Computed values

## rhombohedral ordered Al₀.₆Ga₀.₄P₀.₆Sb₀.₄ [#160]
DFT (r2SCAN) results
remark: doubtful: the gap is so narrow that the bands may be inverted
average electron effective mass: 0.15 m₀

## tetragonal GeZrO₄ [#115]
DFT-PBE results
average electron effective mass: 0.25 m₀

## monoclinic ordered GaTe₀.₃₇₅Se₀.₃₇₅S₀.₂₅ [#6], applied [100]–[010] shear of +6.75%
PBE+D3 results
average electron effective mass: 0.13 m₀

## SnGe6SeTe6 [Cm]
DFT-PBE results
average electron effective mass: 0.28 m₀

## hexagonal boron nitride, uniaxial strain ε = -0.8% along [112̄0]
GFN1-xTB (tight binding) results
average electron effective mass: 0.71 m₀

## rhombohedral magnesium calcium mercury oxide (Mg₂CaHgO₄) [#160], at 10 gigapascals
vdW-DF results
average electron effective mass: 0.43 m₀

## monoclinic scandium copper indium oxide (ScCu₃In₂O₆) [#12], +1.6% (001) biaxial strain
DFT-PBEsol results
average electron effective mass: 0.65 m₀

## orthorhombic PbSi₂C₃ [#44], uniaxial strain ε = +2.4% along [010]
PBEsol+D3(BJ) results
average electron effective mass: 0.27 m₀

## monoclinic CaPbHfTiO₆ [#6], at 6 gigapascals
DFT (r2SCAN) results
remark: doubtful: the cells may differ in a second way, such as a distortion that only some of them made, so their differences needn't come from the stated change
average electron effective mass: 1.04 m₀

## monoclinic manganese tin molybdenum oxide (Mn₂SnMoO₇) [#8], -2% (001) biaxial strain
DFT (LDA) results
remark: doubtful: the gap is so narrow that the bands may be inverted
average electron effective mass: 1.57 m₀

## CsI [Fm-3m], -1.5% biaxial strain in the (001) plane
DFT-PBEsol results
average electron effective mass: 0.33 m₀
measured: unstrained CsI (CsCl type, Pm-3m): electron mass = 0.96 m_e (polaron mass)

## AlB7N8 [Imm2]
DFT (LDA) results
remark: doubtful
average electron effective mass: 0.76 m₀

## rhombohedral LiCoOSe [#160], at 4.5 gigapascals
DFT (r2SCAN) results
average electron effective mass: 2.10 m₀

## Sc2Al3In3O12 [R3]
DFT-PBEsol results
average electron effective mass: 0.34 m₀

## tetragonal potassium magnesium antimonide (KMgSb) [#129]
DFT (LDA) results
average electron effective mass: 0.27 m₀

## rhombohedral ordered Ga₀.₅Al₀.₅P [#160], uniaxial strain ε = +1.5% along [11̄00]
DFT-PBE results
remark: doubtful
average electron effective mass: 0.32 m₀

## tetragonal sodium aluminum telluride (NaAlTe₂) [#140], biaxially strained by -1.5% in the (001) plane, cell otherwise fixed
DFT-PBEsol results
average electron effective mass: 0.28 m₀

## W4S7Te [Cm], +0.8% uniaxial strain along [100]
PBE+D3(BJ) results
average electron effective mass: 0.54 m₀

## monoclinic La₃Al₃N₂O₆ [#8], uniaxial strain ε = +1.5% along [010]
DFT-PBEsol results
average electron effective mass: 0.46 m₀

## rhombohedral ordered Si₀.₅Ge₀.₅ [#166]
DFT-PBE results
average electron effective mass: 0.27 m₀

## monoclinic yttrium scandium aluminum nitride (YScAl₂N₄) [#12]
DFT (r2SCAN) results
remark: doubtful
average electron effective mass: 0.36 m₀

## trigonal tin platinum sulfide (SnPtS₄) [#156]
LDA (VWN) results
average electron effective mass: 0.53 m₀

## tetragonal Ge₂Si [#119], -1% (110) biaxial strain
DFT (r2SCAN) results
average electron effective mass: 0.27 m₀

## Ca2PbSnO6 [I4/m], at 6 GPa
PBE+D3 results
average electron effective mass: 0.25 m₀

## CuAu-ordered GaP₀.₅As₀.₅
DFT-PBEsol results
average electron effective mass: 0.07 m₀

## hexagonal ZrSiC₂ [#186]
DFT-PBE results
average electron effective mass: 0.22 m₀

## tetragonal scandium tantalate [#119]
DFT-PBE results
average electron effective mass: 0.50 m₀

## BaPbO3 [Imma], -1.5% uniaxial strain along [100]
GLLB-SC results
remark: doubtful: the differences between the cells may be largely numerical noise or rounding
average electron effective mass: 0.40 m₀

## TiO2 [P6422], -3% biaxial strain in the (0001) plane
GFN1-xTB (tight binding) results
average electron effective mass: 2.64 m₀
measured: unstrained TiO2 (anatase, I41/amd): electron mass = 1 m_e (approximate)

## trigonal AlBN₂ [#156]
DFT (LDA) results
average electron effective mass: 0.48 m₀

## cubic cesium rubidium hafnium chloride (CsRbHfCl₆) [#216]
DFT-PBE results
remark: doubtful
average electron effective mass: 2.23 m₀

## rutile GeO2 [P42/mnm], at 12 GPa
DFT-PBEsol results
average electron effective mass: 0.26 m₀